Simulation summary

When amorphous Co67Ta18Si15 is calculated with r2SCAN (remark: a learned potential made the glass), the density is 10.50 g/cm³, the mean coordination is 12.4, the mean bond length is 2.584 Å and the formation energy is -0.0994 eV/atom.
We ran r2SCAN+rVV10 on non-crystalline HfZrSiOxNy (Hf:Zr:Si = 78:12:10, O:N = 79:21) (remark: a learned potential made the glass) and found that its density is 8.601 g/cm³, its Young's modulus is 151 GPa, its mean coordination of the cations is 5.98, its mean bond length is 2.096 Å and its formation energy is -3.18 eV/atom.
When non-crystalline Zn0.67Ga0.26Sn0.07O1.2 is calculated with r2SCAN+rVV10 (remark: a learned potential made the glass), the density is 5.537 g/cm³, the Young's modulus is 95.4 GPa, the mean coordination of the cations is 4.35, the mean bond length is 1.966 Å and the formation energy is -1.70 eV/atom.
We ran r2SCAN+rVV10 on non-crystalline Y0.39Hf0.31Zr0.3O1.805 (remark: a learned potential made the glass) and found that its density is 6.686 g/cm³, its Young's modulus is 132 GPa, its mean coordination of the cations is 6.55, its mean bond length is 2.204 Å and its formation energy is -3.77 eV/atom.
We ran r2SCAN+rVV10 on non-crystalline Hf0.7Ta0.12Zr0.1La0.08O2.02 (remark: a learned potential made the glass) and found that its density is 8.675 g/cm³, its Young's modulus is 133 GPa, its mean coordination of the cations is 6.51, its mean bond length is 2.136 Å and its formation energy is -3.65 eV/atom.
When amorphous In50Ga42Ge8 oxide is calculated with r2SCAN+rVV10 (remark: a learned potential made the glass), the density is 6.080 g/cm³, the Young's modulus is 109 GPa, the mean coordination of the cations is 5.18, the mean bond length is 2.036 Å and the formation energy is -1.88 eV/atom.
When non-crystalline B0.53Mg0.47O1.265 is calculated with r2SCAN+rVV10 (remark: a learned potential made the glass), the density is 2.578 g/cm³, the Young's modulus is 86.6 GPa, the mean coordination of the cations is 4.07, the mean bond length is 1.774 Å and the formation energy is -2.75 eV/atom.
When non-crystalline Ge0.32As0.18Te0.28Se0.22 is calculated with r2SCAN+rVV10 (remark: a learned potential made the glass), the density is 5.020 g/cm³, the Young's modulus is 24.3 GPa, the mean coordination is 2.81, the mean bond length is 2.538 Å and the formation energy is -0.0135 eV/atom.
When non-crystalline Zr0.33Hf0.26Al0.23Ta0.18O1.975 is calculated with r2SCAN+rVV10 (remark: a learned potential made the glass), the density is 6.726 g/cm³, the Young's modulus is 133 GPa, the mean coordination of the cations is 5.90, the mean bond length is 2.040 Å and the formation energy is -3.45 eV/atom.
When non-crystalline Te0.6Si0.4 is calculated with r2SCAN+rVV10 (remark: a learned potential made the glass), the density is 4.272 g/cm³, the Young's modulus is 21.5 GPa, the mean coordination is 2.81, the mean bond length is 2.514 Å and the formation energy is 0.0280 eV/atom.
When non-crystalline Sn0.42In0.31Si0.27O1.845 is calculated with r2SCAN+rVV10 (remark: a learned potential made the glass), the density is 5.562 g/cm³, the Young's modulus is 107 GPa, the mean coordination of the cations is 5.27, the mean bond length is 2.000 Å and the formation energy is -2.07 eV/atom.
When non-crystalline Ge0.05Te0.27Se0.68 is calculated with r2SCAN+rVV10 (remark: a learned potential made the glass), the density is 4.709 g/cm³, the Young's modulus is 14.1 GPa, the mean coordination is 2.19, the mean bond length is 2.498 Å and the formation energy is 0.0583 eV/atom.